ScGaTe3 (Pnma), interstitial H / the study of a defect (r2SCAN, against HSE06's band edges) / defect formation energy (DFE) with EF at the center of the band gap, under defect-favoring growth conditions: 1.76 eV
BeGeSi2As2 (Cmc21), interstitial H / the study of a defect (r2SCAN, against HSE06's band edges) / defect formation energy (DFE) with EF at the center of the band gap, under defect-favoring growth conditions: 1.69 eV
BaSnO2 (P21/c), In on Sn's site / the study of a defect (r2SCAN, against HSE06's band edges, with one trapped carrier's self-interaction removed) / defect formation energy (DFE) with EF at the center of the band gap, under defect-favoring growth conditions: 0.58 eV
LiAgGa2O4 (P-3m1), Zn on Ga's site / the study of a defect (r2SCAN, against HSE06's band edges, with one trapped carrier's self-interaction removed) / defect formation energy (DFE) with EF at the center of the band gap, under defect-favoring growth conditions: 0.54 eV
AgBe₂AlS₄ (I4̄), phosphorus atom occupying a sulfur lattice site / the study of a defect (r2SCAN, against HSE06's band edges, with one trapped carrier's self-interaction removed) / defect formation energy (DFE) with EF at the center of the band gap, under defect-favoring growth conditions: 1.09 eV
MgBe₂S₃ (Cmc2₁), phosphorus atom occupying a sulfur lattice site / the study of a defect (r2SCAN+rVV10, against HSE06's band edges) / defect formation energy (DFE) with EF at the center of the band gap, under defect-favoring growth conditions: 0.79 eV
CsDyZnSe₃ (Cmcm), calcium atom occupying a dysprosium lattice site / the study of a defect (r2SCAN+rVV10, against HSE06's band edges, with one trapped carrier's self-interaction removed) / defect formation energy (DFE) with EF at the center of the band gap, under defect-favoring growth conditions: -0.32 eV
Y₂Pt₂O₇ (Fd3̄m), strontium atom occupying an yttrium lattice site / the study of a defect (r2SCAN, against HSE06's band edges, with one trapped carrier's self-interaction removed) / defect formation energy (DFE) with EF at the center of the band gap, under defect-favoring growth conditions: 0.39 eV
Si₂(CN₂)N₂ (Aea2), interstitial fluorine atom / the study of a defect (r2SCAN, against HSE06's band edges, with one trapped carrier's self-interaction removed) / defect formation energy (DFE) with EF at the center of the band gap, under defect-favoring growth conditions: 1.28 eV / E_f(F_i) at EF = E_VBM + Eg/2 with μ_F at its elemental value: -2.28 eV
CaSc2Se4 (P2/m), interstitial H / the study of a defect (r2SCAN+rVV10, against HSE06's band edges) / defect formation energy (DFE) with EF at the center of the band gap, under defect-favoring growth conditions: 1.26 eV
AgGa₂O₃(OH) (Pmn2₁), zinc atom occupying a gallium lattice site / the study of a defect (r2SCAN+rVV10, against HSE06's band edges) / defect formation energy (DFE) with EF at the center of the band gap, under defect-favoring growth conditions: 0.78 eV
Mg2SnTe2I2 (R-3m), interstitial H / the study of a defect (r2SCAN+rVV10, against HSE06's band edges) / defect formation energy (DFE) with EF at the center of the band gap, under defect-favoring growth conditions: 1.77 eV
MgAl₂Te₂S₂ (R3̄m), lithium atom occupying a magnesium lattice site / the study of a defect (r2SCAN+rVV10, against HSE06's band edges, with one trapped carrier's self-interaction removed) / defect formation energy (DFE) with EF at the center of the band gap, under defect-favoring growth conditions: 1.08 eV
delafossite YCuO₂ (R3̄m), strontium atom occupying an yttrium lattice site / the study of a defect (r2SCAN, against HSE06's band edges, with one trapped carrier's self-interaction removed) / defect formation energy (DFE) with EF at the center of the band gap, under defect-favoring growth conditions: -0.36 eV
NaAlHfO₄ (Pnma), sodium vacancy / the study of a defect (r2SCAN, against HSE06's band edges, with one trapped carrier's self-interaction removed) / defect formation energy (DFE) with EF at the center of the band gap, under defect-favoring growth conditions: 0.41 eV
AgHg₂GaTe₄ (I4̄2m), interstitial hydrogen atom / the study of a defect (r2SCAN, against HSE06's band edges) / defect formation energy (DFE) with EF at the center of the band gap, under defect-favoring growth conditions: 1.28 eV